bare β-Ga2O3(010), C atom (in C4H10AlO; bonded to 3 H and C; 2.6 Å above the adsorbate-free surface's top heavy atom) of reacted AlMe2(OiPr) (split into C4H10AlO (on Ga and O) and CH3 (on Ga)), coverage 0.73 per nm²
functional: r²SCAN ΔSCF on r²SCAN+rVV10 geometries
remark: its lab check passed, but had no case like this; the surface is metastable, as it has a lower form; other products may be lower
BE(C 1s) relative to E_vac of the surface prior to adsorption (single-line experimental calibration): 290.31 eV